Calculated properties

## Ir₃Si [I4/mcm], Mg incorporated on the Ir sublattice (13-fold site), 1 in 24
r²SCAN results
lattice parameter a: 5.258 angstrom
lattice constant c: 8.006 angstrom
doped-site bond distance d_avg, averaged over the 13 nearest neighbours: 2.741 angstrom
relative variation of the volume per atom: 0.293 %

## Hf2W2C3Si [P63/mmc], Nb substituting for W, 25% Nb
r²SCAN results
lattice parameter a: 3.177 angstrom
lattice constant c: 23.48 angstrom
doped-site bond distance d_avg, averaged over the 6 nearest neighbours: 2.253 angstrom
relative variation of the volume per atom: 0.933 %

## tetragonal BaTiO₃, Sr incorporated on the Ba sublattice, 25% Sr
HSE06 results
lattice parameter a: 3.936 angstrom
lattice constant c: 4.079 angstrom
doped-site bond distance d_avg, averaged over the 12 nearest neighbours: 2.804 angstrom
relative variation of the volume per atom: -2.049 %

## τ4-FeAl₃Si₂ [Pbcn], Ga incorporated on the Si sublattice, 1 in 8
r²SCAN results
lattice parameter a: 6.063 angstrom
lattice parameter b: 6.063 angstrom
lattice constant c: 9.378 angstrom
doped-site bond distance d_avg, averaged over the 9 nearest neighbours: 2.644 angstrom
relative variation of the volume per atom: 1.022 %

## CsBeBr3 [R3m]
r²SCAN results
lattice parameter a: 7.544 angstrom
lattice constant c: 10.79 angstrom

## KNbO3 [Amm2], Hf substituting for K, 25% Hf
r²SCAN results
lattice parameter a: 3.969 angstrom
lattice parameter b: 5.627 angstrom
lattice constant c: 5.628 angstrom
doped-site bond distance d_avg, averaged over the 12 nearest neighbours: 2.567 angstrom
relative variation of the volume per atom: -3.424 %

## AgCd₂GaSe₄ [Cm]
r²SCAN results
lattice parameter a: 15.43 angstrom
lattice parameter b: 4.194 angstrom
lattice constant c: 7.412 angstrom

## lacunar spinel Ti₄GaS₈, Br incorporated on the S sublattice (3-fold site), 12.5% Br
r²SCAN results
lattice parameter a: 9.993 angstrom
doped-site bond distance d_avg, averaged over the 3 nearest neighbours: 2.571 angstrom
relative variation of the volume per atom: 0.722 %

## CaRu₂Ga₃ [Cmcm], Co incorporated on the Ru sublattice, 1 in 8
r²SCAN results
lattice parameter a: 9.652 angstrom
lattice parameter b: 7.763 angstrom
lattice constant c: 5.703 angstrom
doped-site bond distance d_avg, averaged over the 8 nearest neighbours: 2.528 angstrom
relative variation of the volume per atom: -1.243 %

## Ca₃Ni₇B₂ [C2/m], Co incorporated on the Ni sublattice (12-fold site), 1 in 21
r²SCAN results
lattice parameter a: 8.846 angstrom
lattice parameter b: 5.094 angstrom
lattice constant c: 7.618 angstrom
doped-site bond distance d_avg, averaged over the 2 nearest neighbours: 1.963 angstrom
relative variation of the volume per atom: -0.109 %

## Cd3Zn4S3Te4 [R3m], Bi substituting for Te (next to 1 Cd and 3 Zn), 1 in 12
r²SCAN results
lattice parameter a: 4.220 angstrom
lattice constant c: 74.04 angstrom
doped-site bond distance d_avg, averaged over the 4 nearest neighbours: 2.687 angstrom
relative variation of the volume per atom: 0.074 %

## LaRuIrGa2 [I-4m2]
PBEsol results
lattice parameter a: 4.361 angstrom
lattice constant c: 9.652 angstrom
mass per unit volume: 10.34 g/cm3
average nearest-neighbor distance ⟨d_NN⟩: 2.619 angstrom
shortest interatomic contact: 2.461 angstrom

## Na3LaAs2 [C2/m]
PBEsol results
lattice parameter a: 8.155 angstrom
lattice parameter b: 4.710 angstrom
lattice constant c: 7.361 angstrom
mass per unit volume: 4.202 g/cm3
average nearest-neighbor distance ⟨d_NN⟩: 2.919 angstrom
avg. distance from La to its 6 NNs: 3.174 angstrom

## Mg₃Sc₁₂Zr [P4/mmm]
r²SCAN results
lattice parameter a: 4.630 angstrom
lattice constant c: 18.14 angstrom

## Cs₃RbAg₂P₂ [Pm]
r²SCAN results
lattice parameter a: 6.644 angstrom
lattice parameter b: 6.300 angstrom
lattice constant c: 6.846 angstrom

## Fe₅PtPd₄ [P4/mmm], Li incorporated on the Pd sublattice (site 1 of 2), 12.5% Li
PBEsol results
lattice parameter a: 2.657 angstrom
lattice constant c: 18.61 angstrom
doped-site bond distance d_avg, averaged over the 12 nearest neighbours: 2.642 angstrom
relative variation of the volume per atom: -0.916 %

## W₅S₇Se₃, Te incorporated on the S sublattice (site 3 of 7) in a sheet, 1 in 14
PBEsol results
lattice parameter a: 3.198 angstrom
lattice parameter b: 27.65 angstrom
vertical height h between the lowest and highest atoms: 3.722 angstrom
doped-site bond distance d_avg, averaged over the 3 nearest neighbours: 2.704 angstrom
relative change in area per atom: 0.936 %

## yavapaiite-type BaZrP₂O₈, Cl incorporated on the O sublattice (site 2 of 3), 1 in 32
HSE06 results
lattice parameter a: 8.942 angstrom
lattice parameter b: 5.261 angstrom
lattice constant c: 8.009 angstrom
average distance from the impurity site to its closest neighbour: 2.087 angstrom
relative variation of the volume per atom: 3.123 %

## Ca5Ag [P4/mmm]
r²SCAN results
lattice parameter a: 3.813 angstrom
lattice constant c: 15.16 angstrom
mass per unit volume: 2.322 g/cm3
average nearest-neighbor distance ⟨d_NN⟩: 3.516 angstrom
shortest interatomic contact: 3.220 angstrom

## Pd6Ag2B [Fm-3m]
r²SCAN results
lattice parameter a: 8.095 angstrom

## RuCuAl₃ [I4mm]
r²SCAN results
lattice parameter a: 3.123 angstrom
lattice constant c: 13.87 angstrom
mass per unit volume: 6.030 g/cm3
average nearest-neighbor distance ⟨d_NN⟩: 2.555 angstrom
shortest interatomic contact: 2.538 angstrom

## Zr₂CuTe₄ [I4₁/amd], Li incorporated on the Cu sublattice, 1 in 4
r²SCAN results
lattice parameter a: 8.308 angstrom
lattice constant c: 11.79 angstrom
doped-site bond distance d_avg, averaged over the 4 nearest neighbours: 2.629 angstrom
relative variation of the volume per atom: 1.250 %

## La2AgGa10 [C2/m]
r²SCAN results
lattice parameter a: 6.360 angstrom
lattice parameter b: 6.363 angstrom
lattice constant c: 13.23 angstrom

## Na₂AgSbBr₆ [R3]
r²SCAN results
lattice parameter a: 7.295 angstrom
lattice constant c: 19.64 angstrom